First-principles data

compound	system	method	remark	ΔE$_{seg}$ for the most stable segregation site, bulk Rh substitutional reference (negative = attractive) [eV]
F segregated at the Σ3 (111)[1$\bar{1}$0] symmetric tilt grain boundary in fcc Rh	one solute atom per 0.75 nm²	r2SCAN	this method missed its lab check	-0.17